First-principles data

Y<sub>4</sub>N<sub>2</sub>Br<sub>3</sub>Cl<sub>3</sub> [#8] | DFT (r2SCAN) | average electronic part of the relative permittivity 3.793 | mean long-wavelength refractive index 1.948
TaInO<sub>4</sub> [#12] | r2SCAN+D3(BJ) | average electronic part of the relative permittivity 3.921 | mean long-wavelength refractive index 1.980
Ca2MgSbAs [Cmc21] | DFT (PBEsol) (remark: doubtful) | average electronic part of the relative permittivity 10.64 | mean long-wavelength refractive index 3.263
BeZnTe2 [P-4m2] | r2SCAN+D3(BJ)-ATM | average electronic part of the relative permittivity 7.358 | mean long-wavelength refractive index 2.712 | birefringence Δn (n<sub>e</sub> − n<sub>o</sub>) 0.016
Pb<sub>4</sub>MgSe<sub>2</sub>Te<sub>3</sub> [#160] | DFT (PBEsol) (remark: doubtful) | average electronic part of the relative permittivity 8.787 | mean long-wavelength refractive index 2.964
Ga<sub>2</sub>SSe<sub>2</sub> [#8] | DFT (PBEsol) (remark: doubtful) | average electronic part of the relative permittivity 7.717 | mean phonon thermal conductivity κ<sub>ph</sub> at a temperature of 300 K 6.234 W m-1 K-1 | κ<sub>l</sub>,avg (300 K, no isotope scattering) 6.406 W m-1 K-1 | mean long-wavelength refractive index 2.778
K3AuSe2 [R-3c] | DFT (r2SCAN) | average electronic part of the relative permittivity 3.548 | mean long-wavelength refractive index 1.884 | birefringence Δn (n<sub>e</sub> − n<sub>o</sub>) 0.378
Bi<sub>2</sub>ScNaO<sub>6</sub> [#146], +3% equibiaxial strain in (0001), other strain components zero | N12 (remark: doubtful) | average electronic part of the relative permittivity 6.864 | mean long-wavelength refractive index 2.620
In5AlP6 [Pmm2] | DFT (PBEsol) (remark: doubtful) | average electronic part of the relative permittivity 10.67 | mean phonon thermal conductivity κ<sub>ph</sub> at a temperature of 300 K 27.43 W m-1 K-1 | κ<sub>l</sub>,avg (300 K, no isotope scattering) 27.54 W m-1 K-1 | mean long-wavelength refractive index 3.266
ScSb<sub>2</sub>Se<sub>3</sub>SBr [#8] | DFT (r2SCAN) | average electronic part of the relative permittivity 8.818 | mean long-wavelength refractive index 2.970
Zn<sub>3</sub>CdCa<sub>2</sub>Te<sub>6</sub> [#156] | r2SCAN+D4 | average electronic part of the relative permittivity 6.356 | mean long-wavelength refractive index 2.521
SnTiHfO<sub>6</sub> [#149] | LDA+U | average electronic part of the relative permittivity 5.380 | mean long-wavelength refractive index 2.319 | birefringence Δn (n<sub>e</sub> − n<sub>o</sub>) -0.216
Ga<sub>2</sub>Ag<sub>2</sub>S<sub>3</sub>Te [#5] | r2SCAN+D4 | average electronic part of the relative permittivity 7.090 | mean long-wavelength refractive index 2.663
Tl2BaCd2O4 [C2/m] | DFT (PBEsol) (remark: doubtful) | average electronic part of the relative permittivity 6.553 | mean long-wavelength refractive index 2.560
Na<sub>8</sub>Se<sub>3</sub>O [#221] | DFT (PBEsol) | average electronic part of the relative permittivity 3.995 | mean long-wavelength refractive index 1.999 | birefringence Δn (n<sub>e</sub> − n<sub>o</sub>) 0.000
Sc<sub>6</sub>Ca<sub>4</sub>O<sub>13</sub> [#217] | DFT (r2SCAN) | average electronic part of the relative permittivity 3.002 | mean long-wavelength refractive index 1.733 | birefringence Δn (n<sub>e</sub> − n<sub>o</sub>) 0.000
GaAlY<sub>4</sub>N<sub>6</sub> [#12] | DFT (PBEsol) | average electronic part of the relative permittivity 9.468 | mean long-wavelength refractive index 3.077
PbSr<sub>3</sub>Te<sub>4</sub> [#47] | GAM | average electronic part of the relative permittivity 7.911 | mean long-wavelength refractive index 2.813
Rb2K3AgO2Te [Pmm2] | DFT (r2SCAN) | average electronic part of the relative permittivity 3.214 | mean long-wavelength refractive index 1.793
InRb<sub>2</sub>CsBrCl<sub>3</sub> [#6] | DFT (PBEsol) | average electronic part of the relative permittivity 2.967 | mean long-wavelength refractive index 1.722
Ga4SiGeTe2 [I-4] | DFT (r2SCAN) (remark: doubtful) | average electronic part of the relative permittivity 12.96 | mean long-wavelength refractive index 3.599
Be<sub>4</sub>Li<sub>2</sub>NaKSb<sub>2</sub>P<sub>2</sub> [#8] | DFT (r2SCAN) (remark: doubtful) | average electronic part of the relative permittivity 8.176 | mean long-wavelength refractive index 2.859
Pd<sub>2</sub>TlRbCs<sub>2</sub>S<sub>4</sub> [#8], [001], [010] shear strain component = +3.38% | DFT (PBEsol) (remark: doubtful) | average electronic part of the relative permittivity 7.460 | mean long-wavelength refractive index 2.731
ordered Cd<sub>0.75</sub>Zn<sub>0.25</sub>Se [#160], same cell size and shape as Cd<sub>3</sub>ZnS<sub>4</sub> | r2SCAN+D4 | average electronic part of the relative permittivity 6.435 | mean long-wavelength refractive index 2.537
Cs2MgZnAg2Se4 [C222] | DFT (PBEsol) | average electronic part of the relative permittivity 5.522 | mean long-wavelength refractive index 2.350
MgSbSeSI [#12] | DFT (PBEsol) | average electronic part of the relative permittivity 9.570 | mean long-wavelength refractive index 3.094
rhombohedral HgCaI2 [R-3m] | AM05 | average electronic part of the relative permittivity 3.727 | mean long-wavelength refractive index 1.931 | birefringence Δn (n<sub>e</sub> − n<sub>o</sub>) -0.009
MgK<sub>2</sub>GeSeS<sub>3</sub> [#8] | DFT (PBEsol) | average electronic part of the relative permittivity 4.749 | mean long-wavelength refractive index 2.179
ferroelectric TaLiO<sub>3</sub>, +0.8% (10-10) biaxial strain | r2SCAN+D3(BJ) | average electronic part of the relative permittivity 4.606 | mean long-wavelength refractive index 2.146 [experiment: unstrained TaLiO3 (R3c): electronic permittivity = 4.527 (single crystal, along c, 300 K, polarized infrared reflectivity), refractive index = 2.18 (at 633 nm, zero field)]
TlSeO<sub>3</sub>F [#11] | DFT (r2SCAN) | average electronic part of the relative permittivity 3.755 | mean long-wavelength refractive index 1.938
BeCsBrCl<sub>2</sub> [#9] | DFT (r2SCAN) | average electronic part of the relative permittivity 2.556 | mean long-wavelength refractive index 1.599
AlAgSe<sub>2</sub> [#194] | r2SCAN+D3(BJ)-ATM | average electronic part of the relative permittivity 7.084 | mean long-wavelength refractive index 2.662 [experiment: AlAgSe2 (chalcopyrite, I-42d): refractive index = 2.47]